Computed values

When La2TiScO6 in P4/mmm is calculated with MACE-MPA-0 (machine-learned potential), the V/N is 12.9 A^3/atom.

When CdSn3Te4 in P-43m is calculated with LDA (remark: doubtful: it includes the strain energy of another functional's geometry), the formation energy from the elements is 0.04 eV/atom.